Computed values

Calculations on the (001) surface plane of AuGa intermetallic (Pnma) (6.3-Å-thick slab) with rVV10 (remark: doubtful: it includes the strain energy of another functional's geometry) yield a surface energy of 0.88 J/m².
With TPSS, we obtain for the (110) surface plane of ordered PbS0.5Se0.5 (P4/mmm) (6.0-Å-thick slab) (remark: doubtful: it includes the strain energy of another functional's geometry) a surface energy of 0.12 J/m².
Calculations on the (110) surface plane of Zr2CO (P4/mmm) (9.2-Å-thick slab) with r²SCAN (remark: doubtful: it includes the strain energy of another functional's geometry) yield a surface energy of 1.38 J/m².
With PET-OMAD-S (machine-learned potential), we obtain for the (010) surface plane of magnesium lead sulfide MgPbS2 (Pmmn) (11.4-Å-thick slab) a surface energy of 0.17 J/m².
With EAM (force field), we obtain for the (001) surface plane of α-Ta (4.9-Å-thick slab) a surface energy of 2.29 J/m². When Ta (Im-3m) is measured, the mean surface energy is 2.5 J/m² (at the melting point).
With GGA-PBE, we obtain for the (010) surface plane of ordered Zr0.5Ti0.5Si (P21/m) (5.5-Å-thick slab) (remark: doubtful: it includes the strain energy of another functional's geometry) a surface energy of 1.80 J/m².
Calculations on the (001) surface plane of tetragonal SnF2 (12.4-Å-thick slab) with PET-MAD-S 1.6 (machine-learned potential) yield a surface energy of 0.12 J/m².
With r²SCAN, we obtain for the (001) surface of ThSb (Fm-3m) (15.7 Å film) a surface energy of 0.65 J/m².
With GGA-PBEsol, we obtain for the (11-20) surface plane of ScInNP (R3m) (5.6-Å-thick slab) a surface energy of 0.80 J/m².
With GGA-PBE, we obtain for the (11-20) surface plane of 2H-ScCuO2 (4.9-Å-thick slab) a surface energy of 1.07 J/m².
Calculations on the (100) surface plane of iridium boride Ir2B3 (C2/m) (20.9-Å-thick slab) with r²SCAN (remark: doubtful: it includes the strain energy of another functional's geometry) yield a surface energy of 1.30 J/m².
With SevenNet-0 (machine-learned potential), we obtain for the (100) surface plane of Ti6CN5 (C2/m) (9.0-Å-thick slab) a surface energy of 2.66 J/m².
With PET-OMat-S (machine-learned potential), we obtain for the (111) surface plane of Cu3Au-type ZnPt3 (4.5-Å-thick slab) a surface energy of 1.42 J/m².
With GGA-PBE, we obtain for the (001) surface plane of bcc Fe (12.6-Å-thick slab) (remark: doubtful: it includes the strain energy of another functional's geometry) a surface energy of 2.59 J/m². In the lab, Fe (Im-3m) shows a mean surface energy of 1.95 J/m².
With GGA-PBE, we obtain for the (010) surface plane of palladium nickel silicide PdNiSi2 (Pmc21) (17.5-Å-thick slab) (remark: doubtful: it includes the strain energy of another functional's geometry) a surface energy of 1.71 J/m².
With SevenNet-0 (machine-learned potential), we obtain for the (100) surface plane of In4GaAs2Bi3 (I-4m2) (6.9-Å-thick slab) a surface energy of 0.29 J/m².
Calculations on the (100) surface of C54 TiSi2 (Fddd) (6.0 Å film) with PW91 (remark: doubtful: it includes the strain energy of another functional's geometry) yield a surface energy of 2.04 J/m².
Calculations on the (001) surface plane of β-tin Si (22.4-Å-thick slab) with GGA-PBE (remark: doubtful: it includes the strain energy of another functional's geometry) yield a surface energy of 0.98 J/m². Measurements on Si (Fd-3m) find a surface energy of 1.24 J/m² (single crystal, solid-vapour).
With GGA-PBE, we obtain for the (100) surface plane of palladium gallium antimonide Pd2GaSb (Pmn21) (7.4-Å-thick slab) (remark: doubtful: it includes the strain energy of another functional's geometry) a surface energy of 0.90 J/m².
Calculations on the (100) surface plane of BiNaSSe (Pmn21) (8.4-Å-thick slab) with SevenNet-0 (machine-learned potential) yield a surface energy of 0.25 J/m².
Calculations on the (110) surface plane of TiCo2Hg intermetallic (Fm-3m) (4.3-Å-thick slab) with LDA (remark: doubtful: it includes the strain energy of another functional's geometry) yield a surface energy of 1.83 J/m².
With MACE-MPA-0 (machine-learned potential), we obtain for the (11-20) surface plane of rhombohedral Bi (R-3m) (13.6-Å-thick slab) a surface energy of 0.29 J/m². In experiments on Bi (phase not stated), the mean surface energy is 0.55 J/m² (523 K).
With GGA-PBEsol, we obtain for the (100) surface plane of Ni2BaAsP (I4mm) (5.9-Å-thick slab) a surface energy of 0.96 J/m².
Calculations on the (0001) surface of InGaO3 (R-3) (18.8 Å film) with GGA-PBEsol yield a surface energy of 1.18 J/m².
Calculations on the (001) surface plane of low cristobalite (SiO2) (6.9-Å-thick slab) with LDA yield a surface energy of 2.29 J/m². In the lab, SiO2 (amorphous) shows a mean surface energy of 0.26 J/m² (296 K, total surface energy (enthalpy), heat of solution).
With WC, we obtain for the (111) surface plane of L12 Ag3Au (4.8-Å-thick slab) (remark: doubtful: it includes the strain energy of another functional's geometry) a surface energy of 1.02 J/m².
Calculations on the (010) surface of Sc3AlN4 (C2/m) (4.6 Å film) with GGA-PBEsol yield a surface energy of 3.06 J/m².
With EAM (force field), we obtain for the (010) surface plane of TaW intermetallic (Cmmm) (13.9-Å-thick slab) a surface energy of 2.26 J/m².
Calculations on the (001) surface plane of molybdenum phosphide MoP4 (C2/c) (11.0-Å-thick slab) with GGA-PBE yield a surface energy of 0.95 J/m².
With GGA-PBEsol, we obtain for the (001) surface of B20 NiSi (P213) (4.5 Å film) a surface energy of 1.19 J/m².
Calculations on the (11-20) surface plane of tin lead germanide SnPbGe2 (R3m) (6.7-Å-thick slab) with PBE+D3(BJ) (remark: doubtful: it includes the strain energy of another functional's geometry) yield a surface energy of 0.66 J/m².
Calculations on the (100) surface of Ga3AsSb2 (I-4m2) (4.2 Å film) with r2SCAN+D4 (remark: doubtful: it includes the strain energy of another functional's geometry) yield a surface energy of 0.58 J/m².